Computed values

HSE06 on r2SCAN geometries gives anatase TiO2 (I41/amd) with a 3.12% F fraction on the O sublattice (1.8×10²¹ cm⁻³) (periodic array of neutral dopants, at the undoped r2SCAN lattice, no spin-orbit coupling) (remark: not checked against measurements) a number of free electrons per dopant of 1 and a calculated band gap of the undoped host of 3.605 eV.